At the PBEsol level, Ge<sub>2</sub>Nb<sub>3</sub>Sn<sub>2</sub>Ti (space group P3m1, No. 156) shows a K<sub>0</sub> of 130 GPa.
At the HSE06 level, Cu<sub>2</sub>Ni (space group Cmcm, No. 63) shows a K<sub>0</sub> of 153 GPa.